| Formula | Symmetry | Theory | DOS within ~0.2 eV of E_F [states/eV per atom] | Voigt–Reuss–Hill shear modulus [GPa] | Young's modulus (Voigt–Reuss–Hill average) [GPa] | Poisson's ratio from the Hill-averaged bulk and shear moduli | v_L (polycrystal) [km s⁻¹] | Speed of sound (shear waves, polycrystal) [km s⁻¹] |
|---|---|---|---|---|---|---|---|---|
| orthorhombic Zr₃Li | Cmcm, No. 63 | r2SCAN meta-GGA | 1.064 | 19.73 | 53.77 | 0.363 | 4.156 | 1.928 |